[PBEsol] KMnVO4 (P321, no. 150): magnetic moment per atom = 0.00 μ_B/atom
[r2SCAN] TiW2O6 (P42/mnm, no. 136): atomic volume = 10.9 Å^3/atom
[HSEsol] RbAgBr3 (I4/mmm): formation enthalpy = -0.95 eV/atom
[HSE06] B1 LuN: magnetic moment per atom = 0.00 μ_B/atom
[r2SCAN] Rb2FeO3 (C2/c, no. 15): site magnetic moment (max.) = 2.88 μ_B, net magnetization = 0.00 T, magnetic energy difference ΔE = E_other − EFM (lowest-energy other order) = -108 meV per magnetic atom
[r2SCAN+rVV10] Rb2CuGaI6 (P1, no. 1): calculated energy band gap = 1.43 eV
[r2SCAN] LaScNiP2 (P63mc, no. 186): formation enthalpy = -1.49 eV/atom
[PBE] SrCaSn (P-62m, no. 189): theoretical density = 3.84 g/cc, energy above the convex hull of competing phases = 26 meV per atom, cohesive energy per atom = 2.89 eV/atom, density of states at the Fermi energy = 0.03 per eV per atom
[HSE06] Mg(BrO3)2 (P21, no. 4): calculated energy band gap = 5.98 eV
[PBE] RbVCl6 (F-43m, no. 216): magnetic moment per atom = 0.00 μ_B/atom
[r2SCAN] BaCuBSe3 (Pmn21, no. 31): formation enthalpy = -0.88 eV/atom
[PBE] NaScSe2 (Fd-3m, no. 227): atomic volume = 23.1 Å^3/atom